At the PBEsol level, the (010) surface of In₆Ga₂Bi [C2/m, monoclinic] (thickness t = 7.0 Å) shows a density of electronic states g(E) within roughly 0.2 eV on either side of the Fermi level of 0.468 states/eV per atom.
According to HSE06, the (311) surface of PtIn2 [Fm-3m] (7.7 Å film) has a density of electronic states g(E) within roughly 0.2 eV on either side of the Fermi level of 0.438 states/eV per atom.
According to TM, the (100) surface of Pt₅Sn [Cmmm, orthorhombic] (thickness t = 10.0 Å) has a density of electronic states g(E) within roughly 0.2 eV on either side of the Fermi level of 0.742 states/eV per atom.
At the HSE06 level, MgLa₂N₂ [I4/mmm, tetragonal] shows a density of electronic states g(E) within roughly 0.2 eV on either side of the Fermi level of 0.283 states/eV per atom.
According to PBEsol, the (100) surface of Cr3Al4 [I4/mmm] (4.5 Å film) (remark: doubtful) has a density of electronic states g(E) within roughly 0.2 eV on either side of the Fermi level of 0.630 states/eV per atom, a spin polarisation of the electronic states near the Fermi level of -15.94 % and a largest atomic spin magnetic moment of 3.450 Bohr magnetons.
According to PBEsol, a thin film exposing the (112̄0) face of LaAuAs (slab thickness of about 9 Å, indexed in the ordered cell, Au atoms nearest the surface replaced with Cu) has a density of electronic states g(E) within roughly 0.2 eV on either side of the Fermi level of 0.854 states/eV per atom.
According to WC, the (110) surface of SrCaAg [I4mm, tetragonal] (thickness t = 10.7 Å) has a density of electronic states g(E) within roughly 0.2 eV on either side of the Fermi level of 0.906 states/eV per atom.
According to PBEsol, the (110) surface of TaRu₂Fe [Fm3̄m, cubic] (thickness t = 8.6 Å) has a density of electronic states g(E) within roughly 0.2 eV on either side of the Fermi level of 0.896 states/eV per atom, a spin polarisation of the electronic states near the Fermi level of -11.28 % and a largest atomic spin magnetic moment of 3.007 Bohr magnetons.
According to HSE06, Sc₅ZrAu₄ [P4/mmm, tetragonal] has a density of electronic states g(E) within roughly 0.2 eV on either side of the Fermi level of 0.595 states/eV per atom.
According to HSE06, the (110) surface of Sc₃PdNi₂ [P4/mmm, tetragonal] (thickness t = 4.5 Å) has a density of electronic states g(E) within roughly 0.2 eV on either side of the Fermi level of 0.588 states/eV per atom.
At the r²SCAN+SOC level, the (001) surface of HfRhAs [Pnma, orthorhombic] (thickness t = 11.3 Å) shows a density of electronic states g(E) within roughly 0.2 eV on either side of the Fermi level of 0.356 states/eV per atom.
According to r2SCAN, the (110) surface of MoFe4 [I4/m] (13.5 Å film) (remark: doubtful) has a density of electronic states g(E) within roughly 0.2 eV on either side of the Fermi level of 0.619 states/eV per atom, a spin polarisation of the electronic states near the Fermi level of -15.02 % and a largest atomic spin magnetic moment of 2.914 Bohr magnetons.
At the WC level, the (110) surface of AuInSb [F4̄3m, cubic] (thickness t = 4.7 Å) shows a density of electronic states g(E) within roughly 0.2 eV on either side of the Fermi level of 0.441 states/eV per atom.
According to LDA, YAlSi [P-62m] has a density of electronic states g(E) within roughly 0.2 eV on either side of the Fermi level of 0.342 states/eV per atom.
At the HISS level, the (001) surface of Ca₆Pt₅Au [Immm, orthorhombic] (thickness t = 7.3 Å) (remark: doubtful) shows a density of electronic states g(E) within roughly 0.2 eV on either side of the Fermi level of 0.219 states/eV per atom.
At the r²SCAN+rVV10 level, the (110) surface of Y2Ni3 [Cmce] (8.8 Å film) shows a density of electronic states g(E) within roughly 0.2 eV on either side of the Fermi level of 0.786 states/eV per atom.
At the AM05 level, the (11-20) surface of AuCrTe2 [R-3m] (7.9 Å film) shows a density of electronic states g(E) within roughly 0.2 eV on either side of the Fermi level of 0.234 states/eV per atom, a spin polarisation of the electronic states near the Fermi level of 69.59 % and a largest atomic spin magnetic moment of 3.465 Bohr magnetons.
At the r2SCAN level, the (100) surface of Pt2Pd2Ni5 [C2/m] (5.2 Å film) shows a density of electronic states g(E) within roughly 0.2 eV on either side of the Fermi level of 1.220 states/eV per atom, a spin polarisation of the electronic states near the Fermi level of -70.07 % and a largest atomic spin magnetic moment of 0.998 Bohr magnetons.
According to HSE06, the (100) surface of ScPt₂Zn [I4̄m2, tetragonal] (thickness t = 3.8 Å) has a density of electronic states g(E) within roughly 0.2 eV on either side of the Fermi level of 0.304 states/eV per atom.
At the r2SCAN level, Ba2Pd6AlSb [R-3m] shows a density of electronic states g(E) within roughly 0.2 eV on either side of the Fermi level of 0.341 states/eV per atom.
According to MS1, V5Ir [Cmmm] has a density of electronic states g(E) within roughly 0.2 eV on either side of the Fermi level of 0.740 states/eV per atom.
According to mBEEF, a thin film exposing the (110) face of MgNi₂Ga (~8 Å thick) (remark: doubtful) has a density of electronic states g(E) within roughly 0.2 eV on either side of the Fermi level of 0.471 states/eV per atom.
At the BEEF-vdW level, a sheet of PtNb2Se6 [C2/m] (2 layers) shows a density of electronic states g(E) within roughly 0.2 eV on either side of the Fermi level of 0.204 states/eV per atom.
According to HSE06, the (010) surface of FeCo₆Ga₅ [Cmmm, orthorhombic] (thickness t = 6.0 Å) (remark: doubtful: the cells may be in different spin or electronic states, so their differences needn't come from the stated change) has a density of electronic states g(E) within roughly 0.2 eV on either side of the Fermi level of 0.274 states/eV per atom, a spin polarisation of the electronic states near the Fermi level of 6.18 % and a largest atomic spin magnetic moment of 3.162 Bohr magnetons.
According to PBEsol, a thin film exposing the (101) face of Ti₅Sb₃ (~7 Å thick) has a density of electronic states g(E) within roughly 0.2 eV on either side of the Fermi level of 1.122 states/eV per atom.
According to PBEsol, the (101̄0) surface of MoNi₅ [P6̄2m, hexagonal] (thickness t = 7.5 Å) has a density of electronic states g(E) within roughly 0.2 eV on either side of the Fermi level of 1.228 states/eV per atom.
According to r²SCAN+rVV10, the (001) surface of cobalt monogermanide [Pnma, orthorhombic] (thickness t = 6.0 Å) has a density of electronic states g(E) within roughly 0.2 eV on either side of the Fermi level of 0.674 states/eV per atom.
According to r2SCAN, the (001) surface of CoPd₂ [I4/mmm, tetragonal] (thickness t = 5.5 Å) has a density of electronic states g(E) within roughly 0.2 eV on either side of the Fermi level of 0.544 states/eV per atom, a spin polarisation of the electronic states near the Fermi level of -37.58 % and a largest atomic spin magnetic moment of 2.269 Bohr magnetons.
According to r2SCAN, the (110) surface of V₈Co [I4/mmm, tetragonal] (thickness t = 18.5 Å) has a density of electronic states g(E) within roughly 0.2 eV on either side of the Fermi level of 1.100 states/eV per atom.
At the r2SCAN level, the (10-10) surface of Sc3RuAl3Sn2 [P-62m] (6.0 Å film) shows a density of electronic states g(E) within roughly 0.2 eV on either side of the Fermi level of 0.684 states/eV per atom.
At the r²SCAN+D3(BJ) level, a sheet of Nb3WSe8 [Cm] (2 layers) shows a density of electronic states g(E) within roughly 0.2 eV on either side of the Fermi level of 0.501 states/eV per atom.
According to PBEsol, YSc₂S₃ [P3̄m1, trigonal] has a density of electronic states g(E) within roughly 0.2 eV on either side of the Fermi level of 0.465 states/eV per atom, a VRH shear modulus G of 55.57 GPa, a VRH Young's modulus of 142.2 GPa, a single-crystal elastic constant C11 of 177.6 GPa, a single-crystal elastic constant C12 of 56.71 GPa and a single-crystal elastic constant C13 of 87.16 GPa.